{"compound": "amorphous InGaZnO4", "system": "Zn atom (neighbours O at 1.90, 1.96, 2.02 and 2.14 Å; nearest metal In at 2.82 Å; 1.96 Å from the defect) at an O vacancy (charge +2; the missing O was bonded to 1 In and 3 Zn; nearest metals Zn at 2.0 Å, In at 2.2 Å, Zn at 2.4 Å, Zn at 2.7 Å and Zn at 3.3 Å)", "method": "r²SCAN", "remark": "not checked against measurements; a learned potential made the glass; includes a lasting rearrangement of the glass; without the cell's charged background, about 0.2 eV higher per unit of positive charge; with the core hole its sign may differ", "Zn 1s XPS binding energy shift (initial-state approximation) referenced to the mean of all Zn sites in the defect-free film [eV]": 0.59, "initial-state Zn 1s core-level shift (CLS) from the same atom's binding energy in the pristine structure [eV]": 0.55}